With scalar-relativistic r²SCAN, we obtain for an isolated neutral Ba–Ir atom pair (spin-polarized (unrestricted), lowest state found) an expectation value of the S² operator with the atoms 1.5 Å apart of 0.76, an expectation value of the S² operator with the atoms 1.6 Å apart of 0.76, an expectation value of the S² operator with the atoms 1.8 Å apart of 0.76, an expectation value of the S² operator with the atoms 2 Å apart of 0.76 and an expectation value of the S² operator with the atoms 2.2 Å apart of 0.76.
Calculations on an isolated neutral He–La atom pair (spin-polarized (unrestricted), lowest state found) with scalar-relativistic r²SCAN yield an expectation value of the S² operator with the atoms 2.4 Å apart of 3.75, an expectation value of the S² operator with the atoms 2.6 Å apart of 3.75, an expectation value of the S² operator with the atoms 2.8 Å apart of 3.75, an expectation value of the S² operator with the atoms 3 Å apart of 3.75 and an expectation value of the S² operator with the atoms 3.25 Å apart of 3.75.
Calculations on an isolated neutral Ti–Mo atom pair (spin-polarized (unrestricted), lowest state found) with scalar-relativistic r²SCAN yield an expectation value of the S² operator with the atoms 1.2 Å apart of 0.00, an expectation value of the S² operator with the atoms 1.3 Å apart of 0.00, an expectation value of the S² operator with the atoms 1.4 Å apart of 0.00, an expectation value of the S² operator with the atoms 1.5 Å apart of 0.00, an expectation value of the S² operator with the atoms 1.6 Å apart of 2.00 and an expectation value of the S² operator with the atoms 1.8 Å apart of 2.29.
With scalar-relativistic r²SCAN, we obtain for an isolated neutral H–Zr atom pair (spin-polarized (unrestricted), lowest state found) an expectation value of the S² operator with the atoms 0.6 Å apart of 3.76, an expectation value of the S² operator with the atoms 0.7 Å apart of 3.76, an expectation value of the S² operator with the atoms 0.8 Å apart of 1.31, an expectation value of the S² operator with the atoms 0.9 Å apart of 1.35, an expectation value of the S² operator with the atoms 1 Å apart of 1.39 and an expectation value of the S² operator with the atoms 1.1 Å apart of 1.44.
Calculations on an isolated neutral Zn–Ru atom pair (spin-polarized (unrestricted), lowest state found) with scalar-relativistic r²SCAN yield an expectation value of the S² operator with the atoms 0.7 Å apart of 0.00, an expectation value of the S² operator with the atoms 0.8 Å apart of 0.00, an expectation value of the S² operator with the atoms 0.9 Å apart of 0.00, an expectation value of the S² operator with the atoms 1 Å apart of 0.00, an expectation value of the S² operator with the atoms 1.1 Å apart of 0.00 and an expectation value of the S² operator with the atoms 1.2 Å apart of 0.00.
With scalar-relativistic r²SCAN, we obtain for an isolated neutral P–V atom pair (spin-polarized (unrestricted), lowest state found) an expectation value of the S² operator with the atoms 1 Å apart of 6.01, an expectation value of the S² operator with the atoms 1.1 Å apart of 6.01, an expectation value of the S² operator with the atoms 1.2 Å apart of 6.02, an expectation value of the S² operator with the atoms 1.3 Å apart of 6.03, an expectation value of the S² operator with the atoms 1.4 Å apart of 6.04 and an expectation value of the S² operator with the atoms 1.5 Å apart of 2.02.
With scalar-relativistic r²SCAN, we obtain for an isolated pair of neutral Ti and Ag atoms (lowest electronic state found, spin-unrestricted) an expectation value of the S² operator with the atoms 2 Å apart of 3.77, an expectation value of the S² operator with the atoms 2.2 Å apart of 3.78 and an expectation value of the S² operator with the atoms 2.4 Å apart of 3.79.
With scalar-relativistic r²SCAN, we obtain for an isolated neutral Br–Tc atom pair (spin-polarized (unrestricted), lowest state found) an expectation value of the S² operator with the atoms 0.3 Å apart of 2.02, an expectation value of the S² operator with the atoms 0.35 Å apart of 0.00, an expectation value of the S² operator with the atoms 0.4 Å apart of 0.00, an expectation value of the S² operator with the atoms 0.45 Å apart of 0.00, an expectation value of the S² operator with the atoms 0.5 Å apart of 2.01 and an expectation value of the S² operator with the atoms 0.6 Å apart of 2.01.
With scalar-relativistic r²SCAN, we obtain for an isolated neutral He–Na atom pair (spin-polarized (unrestricted), lowest state found) an expectation value of the S² operator with the atoms 0.6 Å apart of 0.75, an expectation value of the S² operator with the atoms 0.7 Å apart of 0.75, an expectation value of the S² operator with the atoms 0.8 Å apart of 0.75, an expectation value of the S² operator with the atoms 0.9 Å apart of 0.75, an expectation value of the S² operator with the atoms 1 Å apart of 0.75 and an expectation value of the S² operator with the atoms 1.1 Å apart of 0.75.
Calculations on an isolated neutral Sn–Cs atom pair (spin-polarized (unrestricted), lowest state found) with scalar-relativistic r²SCAN yield an expectation value of the S² operator with the atoms 2.4 Å apart of 0.76, an expectation value of the S² operator with the atoms 2.6 Å apart of 3.75, an expectation value of the S² operator with the atoms 2.8 Å apart of 3.75 and an expectation value of the S² operator with the atoms 3 Å apart of 3.75.
Calculations on an isolated neutral H–Ar atom pair (spin-polarized (unrestricted), lowest state found) with scalar-relativistic r²SCAN yield an expectation value of the S² operator with the atoms 2 Å apart of 0.75, an expectation value of the S² operator with the atoms 2.2 Å apart of 0.75, an expectation value of the S² operator with the atoms 2.4 Å apart of 0.75 and an expectation value of the S² operator with the atoms 2.6 Å apart of 0.75.
Calculations on an isolated neutral Ni–Xe atom pair (spin-polarized (unrestricted), lowest state found) with scalar-relativistic r²SCAN yield an expectation value of the S² operator with the atoms 0.3 Å apart of 2.01, an expectation value of the S² operator with the atoms 0.35 Å apart of 2.00, an expectation value of the S² operator with the atoms 0.4 Å apart of 1.00, an expectation value of the S² operator with the atoms 0.45 Å apart of 2.01, an expectation value of the S² operator with the atoms 0.5 Å apart of 2.01 and an expectation value of the S² operator with the atoms 0.6 Å apart of 2.01.
With scalar-relativistic r²SCAN, we obtain for an isolated neutral Cl–Xe atom pair (spin-polarized (unrestricted), lowest state found) an expectation value of the S² operator with the atoms 1.2 Å apart of 0.75, an expectation value of the S² operator with the atoms 1.3 Å apart of 0.75, an expectation value of the S² operator with the atoms 1.4 Å apart of 0.75, an expectation value of the S² operator with the atoms 1.5 Å apart of 0.75, an expectation value of the S² operator with the atoms 1.6 Å apart of 0.75 and an expectation value of the S² operator with the atoms 1.8 Å apart of 0.75.
With scalar-relativistic r²SCAN, we obtain for an isolated neutral Br–Kr atom pair (spin-polarized (unrestricted), lowest state found) an expectation value of the S² operator with the atoms 0.3 Å apart of 0.75, an expectation value of the S² operator with the atoms 0.35 Å apart of 0.75, an expectation value of the S² operator with the atoms 0.4 Å apart of 3.76, an expectation value of the S² operator with the atoms 0.45 Å apart of 0.75, an expectation value of the S² operator with the atoms 0.5 Å apart of 0.75 and an expectation value of the S² operator with the atoms 0.6 Å apart of 3.76.
Calculations on an isolated Br⁰–Br⁰ atom pair (spin-polarized (unrestricted), lowest state found) with scalar-relativistic r²SCAN yield an expectation value of the S² operator with the atoms 0.7 Å apart of 0.00, an expectation value of the S² operator with the atoms 0.8 Å apart of 0.00, an expectation value of the S² operator with the atoms 0.9 Å apart of 0.00, an expectation value of the S² operator with the atoms 1 Å apart of 0.00, an expectation value of the S² operator with the atoms 1.1 Å apart of 0.00 and an expectation value of the S² operator with the atoms 1.2 Å apart of 0.00.
Calculations on an isolated pair of neutral Rb and Ir atoms (lowest electronic state found, spin-unrestricted) with scalar-relativistic r²SCAN yield an expectation value of the S² operator with the atoms 2.4 Å apart of 2.02.